Simulation summary

Task: estimate the PBE segregation energy in McLean's isotherm result for Cu with 0.14% Zr, 120 nm grains and Σ5(310) boundaries.
Answer: solute remaining in the grains 0.044 at%

Q: What does PBE segregation energy in McLean's isotherm give for Cu–0.11% Zr with a grain size of 120 nm and Σ5(310) grain boundaries?
A: The solute remaining in the grains is 0.014 at%.